Simulation summary

bare rutile SnO2(110), ordered monolayer of the thiol C11H24OS (R-SH → RS* + H*, R = 11-hydroxyundecyl, H* on a surface anion), 4.66 molecules per nm², 2 per cell
functional: optB88-vdW on rev-vdW-DF2 geometries
remark: this kind of calculation missed its lab check; sensitive to the slab's thickness; such changes were mostly too negative; may be far off, as the layer closes the slab's gap
ΔΦ (vacuum level shift, no band bending): -1.84 eV

clean AlN(101̄0) surface, ordered monolayer of the thiol C4H10S (R-SH → RS* + H*, R = butyl, H* on a surface anion), Γ = 3.24 molecules nm⁻², 1/cell
functional: r2SCAN+rVV10 on rev-vdW-DF2 geometries
remark: this kind of calculation missed its lab check; such changes were mostly too negative
ΔΦ (vacuum level shift, no band bending): -0.90 eV

bare Cu(100), ordered monolayer of the carboxylic acid C13H10O2 (R-COOH → RCOO* + ½ H2, R = biphenyl-4-yl), 4.51 molecules per nm², 2 per cell
functional: r2SCAN+rVV10 on rev-vdW-DF2 geometries
remark: this kind of calculation missed its lab check; such changes were mostly too negative
ΔΦ: -1.51 eV

pristine W(110), ordered monolayer of the phosphonic acid C18H39O3P (R-PO(OH)2 → RPO3H* + ½ H2, R = octadecyl), Γ = 4.04 molecules nm⁻², 2/cell
functional: r2SCAN+rVV10 on rev-vdW-DF2 geometries
remark: this kind of calculation missed its lab check; such changes were mostly too negative
ΔΦ: -2.79 eV

bare θ-TaN(0001), ending in Ta, ordered monolayer of the thiol C6H6S (R-SH → RS* + ½ H2, R = phenyl), 4.48 molecules per nm², 2 per cell
functional: rev-vdW-DF2
remark: this kind of calculation missed its lab check; such changes were mostly too negative; a ring has leant over, and binds through its carbons
ΔΦ: -2.21 eV

clean rutile TiO₂(110), ordered monolayer of the carboxylic acid C3H6O2 (R-COOH → RCOO* + H*, R = ethyl, H* on a surface anion), Γ = 2.61 molecules nm⁻², 1/cell
functional: optB88-vdW on rev-vdW-DF2 geometries
remark: this kind of calculation missed its lab check; sensitive to the slab's thickness; such changes were mostly too negative
ΔΦ (vacuum level shift, no band bending): -1.63 eV

bare Mo(110), ordered monolayer of the phosphonic acid C11H25O3P (R-PO(OH)2 → RPO3H* + ½ H2, R = undecyl), 3.58 molecules per nm², 1 per cell
functional: rev-vdW-DF2
remark: this kind of calculation missed its lab check; such changes were mostly too negative
ΔΦ: -1.66 eV

bare RuO2(110), ordered monolayer of the thiol C12H26S (R-SH → RS* + H*, R = dodecyl, H* on a surface anion), 3.4 molecules per nm², 2 per cell
functional: r2SCAN+rVV10 on rev-vdW-DF2 geometries
remark: this kind of calculation missed its lab check; r2SCAN+rVV10's magnetism here may be an artefact; such changes were mostly too negative; without spin, though the layer may be magnetic
ΔΦ: -0.80 eV

pristine Ir(111), ordered monolayer of the carboxylic acid C12H22O2 (R-COOH → RCOO* + ½ H2, R = undec-10-enyl), Γ = 4.49 molecules nm⁻², 2/cell
functional: BEEF-vdW on rev-vdW-DF2 geometries
remark: this kind of calculation missed its lab check; such changes were mostly too negative
ΔΦ: -1.66 eV

bare NiAl(110), ordered monolayer of the phosphonic acid C7H9O3P (R-PO(OH)2 → RPO3H* + ½ H2, R = benzyl), 4.33 molecules per nm², 2 per cell
functional: r2SCAN+rVV10 on rev-vdW-DF2 geometries
remark: this kind of calculation missed its lab check; such changes were mostly too negative
ΔΦ: -1.76 eV

pristine Ta(110), ordered monolayer of the phosphonic acid C12H27O3P (R-PO(OH)2 → RPO3H* + ½ H2, R = dodecyl), Γ = 3.72 molecules nm⁻², 2/cell
functional: rev-vdW-DF2
remark: this kind of calculation missed its lab check; such changes were mostly too negative
ΔΦ: -2.36 eV

bare Ga₂O₃(010) in its β phase, ordered monolayer of the phosphonic acid C12H27O3P (R-PO(OH)2 → RPO3H* + H*, R = dodecyl, H* on a surface anion), Γ = 1.46 molecules nm⁻², 1/cell
functional: rev-vdW-DF2
remark: this kind of calculation missed its lab check; such changes were mostly too negative; protons moved, so the layer isn't quite the equation's product
ΔΦ (vacuum level shift, no band bending): 0.20 eV

clean ZrN(100) surface, ordered monolayer of the amine C4H11N (R-NH2 → RNH2*, R = butyl), Γ = 3.82 molecules nm⁻², 2/cell
functional: optB88-vdW on rev-vdW-DF2 geometries
remark: this kind of calculation missed its lab check; such changes were mostly too negative; noisy by about 0.05 eV; its size may be too small, as electrons can leak through the layer
ΔΦ: -0.98 eV

pristine Pt(111), ordered monolayer of the carboxylic acid C8H8O2 (R-COOH → RCOO* + ½ H2, R = benzyl), Γ = 5 molecules nm⁻², 2/cell
functional: rev-vdW-DF2
remark: this kind of calculation missed its lab check; such changes were mostly too negative
ΔΦ: -1.96 eV

clean TiN(100) surface, ordered monolayer of the alcohol C8H18O (R-OH → RO* + ½ H2, R = octyl), Γ = 4.48 molecules nm⁻², 2/cell
functional: optB88-vdW on rev-vdW-DF2 geometries
remark: this kind of calculation missed its lab check; such changes were mostly too negative; noisy by about 0.05 eV
ΔΦ: 0.33 eV

bare wurtzite ZnO(10-10), ordered monolayer of the phosphonic acid C12H11O3P (R-PO(OH)2 → RPO3H* + H*, R = biphenyl-4-yl, H* on a surface anion), 3.98 molecules per nm², 2 per cell
functional: optB88-vdW on rev-vdW-DF2 geometries
remark: this kind of calculation missed its lab check; such changes were mostly too negative; protons moved, so the layer isn't quite the equation's product
ΔΦ (vacuum level shift, no band bending): -0.56 eV

pristine Ru(0001), ordered monolayer of the thiol C6H5F9S (R-SH → RS* + ½ H2, R = 1H,1H,2H,2H-perfluorohexyl), Γ = 3.17 molecules nm⁻², 2/cell
functional: r2SCAN+rVV10 on rev-vdW-DF2 geometries
remark: this kind of calculation missed its lab check; such changes were mostly too negative
ΔΦ: -0.14 eV

pristine Ag(111), ordered monolayer of the phosphonic acid C6H7O3P (R-PO(OH)2 → RPO3* + H2, R = phenyl), Γ = 3.97 molecules nm⁻², 2/cell
functional: BEEF-vdW on rev-vdW-DF2 geometries
remark: this kind of calculation missed its lab check; such changes were mostly too negative
ΔΦ: 0.54 eV

bare Al(111), ordered monolayer of the amine C6H7N (R-NH2 → RNH2*, R = phenyl), 3.63 molecules per nm², 1 per cell
functional: rev-vdW-DF2
remark: this kind of calculation missed its lab check; such changes were mostly too negative; a thicker slab binds a little more weakly
ΔΦ: -1.78 eV

bare rutile GeO2(110), ordered monolayer of the thiol C10H5F17S (R-SH → RS* + H*, R = 1H,1H,2H,2H-perfluorodecyl, H* on a surface anion), 2.8 molecules per nm², 1 per cell
functional: BEEF-vdW on rev-vdW-DF2 geometries
remark: this kind of calculation missed its lab check; sensitive to the slab's thickness; such changes were mostly too negative
ΔΦ (vacuum level shift, no band bending): -0.69 eV

pristine Ti(0001), ordered monolayer of the carboxylic acid C7H6O2 (R-COOH → RCOO* + ½ H2, R = phenyl), Γ = 4.49 molecules nm⁻², 2/cell
functional: optB88-vdW on rev-vdW-DF2 geometries
remark: this kind of calculation missed its lab check; r2SCAN+rVV10's magnetism here may be an artefact; such changes were mostly too negative; noisy by about 0.05 eV; a carboxylate has bent over, and binds through its carbon too; without spin, though the layer may be magnetic
ΔΦ: -1.27 eV

bare α-Al2O3(1-102), ordered monolayer of the carboxylic acid C11H5F17O2 (R-COOH → RCOO* + H*, R = 1H,1H,2H,2H-perfluorodecyl, H* on a surface anion), 3.08 molecules per nm², 3 per cell
functional: rev-vdW-DF2
remark: this kind of calculation missed its lab check; such changes were mostly too negative
ΔΦ (vacuum level shift, no band bending): -0.07 eV

bare monoclinic HfO2(-111), ordered monolayer of the carboxylic acid C7H5F9O2 (R-COOH → RCOO* + H*, R = 1H,1H,2H,2H-perfluorohexyl, H* on a surface anion), 3.44 molecules per nm², 3 per cell
functional: r2SCAN+rVV10 on rev-vdW-DF2 geometries
remark: this kind of calculation missed its lab check; such changes were mostly too negative
ΔΦ (vacuum level shift, no band bending): -0.75 eV

bare GaN(10-10), ordered monolayer of the phosphonic acid C2H7O3P (R-PO(OH)2 → RPO3H* + H*, R = ethyl, H* on a surface anion), 2.43 molecules per nm², 2 per cell
functional: rev-vdW-DF2
remark: this kind of calculation missed its lab check; such changes were mostly too negative; protons moved, so the layer isn't quite the equation's product
ΔΦ (vacuum level shift, no band bending): 0.45 eV

bare WC(0001), ending in W, ordered monolayer of the carboxylic acid C5H10O2 (R-COOH → RCOO* + ½ H2, R = butyl), Γ = 3.9 molecules nm⁻², 2/cell
functional: r2SCAN+rVV10 on rev-vdW-DF2 geometries
remark: this kind of calculation missed its lab check; such changes were mostly too negative; a carboxylate has bent over, and binds through its carbon too
ΔΦ: -1.41 eV

pristine Ni(111), ordered monolayer of the thiol C10H5F17S (R-SH → RS* + ½ H2, R = 1H,1H,2H,2H-perfluorodecyl), Γ = 3.21 molecules nm⁻², 1/cell
functional: r2SCAN+rVV10 on rev-vdW-DF2 geometries
remark: this kind of calculation missed its lab check; such changes were mostly too negative
ΔΦ: 0.06 eV

clean MgO(100) surface, ordered monolayer of the thiol C6H6S (R-SH → RS* + H*, R = phenyl, H* on a surface anion), Γ = 3.79 molecules nm⁻², 2/cell
functional: rev-vdW-DF2
remark: this kind of calculation missed its lab check; such changes were mostly too negative; protons moved, so the layer isn't quite the equation's product
ΔΦ (vacuum level shift, no band bending): 0.75 eV

clean monoclinic WO₃(001), ordered monolayer of the carboxylic acid C12H22O2 (R-COOH → RCOO* + H*, R = undec-10-enyl, H* on a surface anion), Γ = 1.84 molecules nm⁻², 1/cell
functional: rev-vdW-DF2
remark: this kind of calculation missed its lab check; such changes were mostly too negative; protons moved, so the layer isn't quite the equation's product
ΔΦ (vacuum level shift, no band bending): -1.26 eV

bare RuAl(110), ordered monolayer of the alkyne C20H38 (R-C≡CH → RCC* + ½ H2, R = octadecyl), 3.19 molecules per nm², 2 per cell
functional: r2SCAN+rVV10 on rev-vdW-DF2 geometries
remark: this kind of calculation missed its lab check; r2SCAN+rVV10's magnetism here may be an artefact; such changes were mostly too negative
ΔΦ: -1.17 eV

(110)-oriented silicon passivated with one hydrogen atom on each topmost atom, ordered monolayer of the alkene C12H7F17 (Si-H* + R-CH=CH2 → Si-CH2CH2R*, R = 1H,1H,2H,2H-perfluorodecyl), Γ = 2.39 molecules nm⁻², 1/cell
functional: BEEF-vdW on rev-vdW-DF2 geometries
remark: this kind of calculation missed its lab check; such changes were mostly too negative
ΔΦ (vacuum level shift, no band bending): -0.23 eV

pristine Rh(111), ordered monolayer of the phosphonic acid C7H9O3P (R-PO(OH)2 → RPO3H* + ½ H2, R = benzyl), Γ = 3.22 molecules nm⁻², 1/cell
functional: rev-vdW-DF2
remark: this kind of calculation missed its lab check; such changes were mostly too negative
ΔΦ: -1.11 eV

pristine Nb(110), ordered monolayer of the thiol C10H5F17S (R-SH → RS* + ½ H2, R = 1H,1H,2H,2H-perfluorodecyl), Γ = 3.72 molecules nm⁻², 2/cell
functional: rev-vdW-DF2
remark: this kind of calculation missed its lab check; such changes were mostly too negative
ΔΦ: 0.14 eV